Computed values

| Crystal | Space group | System | Theory | Result |
|---|---|---|---|---|
| NbS | P-6m2 | (10-10) plane strained biaxially by +1% | rev-vdW-DF2 | frequency of the lowest Γ-point optical mode (negative values denote imaginary frequencies) 343.1 cm⁻¹ |
| VWIrCu | Pmmm | - | PET-OMat-S (machine-learned potential) | frequency of the lowest Γ-point optical mode (negative values denote imaginary frequencies) 113.2 cm⁻¹ |
| AgInSn | R-3m | - | PBEsol | frequency of the lowest Γ-point optical mode (negative values denote imaginary frequencies) 38.32 cm⁻¹ |
| AlNO4 | P21 | - | PBEsol | frequency of the lowest Γ-point optical mode (negative values denote imaginary frequencies) 67.15 cm⁻¹; average high-frequency dielectric constant 2.724; zero-frequency electronic refractive index (directional average) 1.650 |